According to PBEsol ΔSCF on r²SCAN+rVV10 geometries, a surface Ga atom (bonded to 5 O; 4.3 Å below the adsorbate-free surface's top heavy atom) beside intact adsorbed SiF4 on amorphous InGaZnO4 with 6.9 OH per nm² (coverage 0.86 per nm²) (remark: its lab check passed, but had no case like this; one small patch, and a learned potential made the glass; the surface is metastable, as it has a lower form; its calibration, in a metal, may not carry over; a bond of the surface opens) has a Ga 2p3/2 binding energy (referenced to the vacuum level of the adsorbate-free surface, calibrated to one measured line) of 1121.72 eV.